the gas-phase dissociative electron attachment e⁻ + PtF2 → PtF⁻ + F was studied in r2SCAN-D4//ωB97X-D3(BJ) (remark: not checked against measurements), where its 0 K thermochemical threshold energy equals 2.57 eV.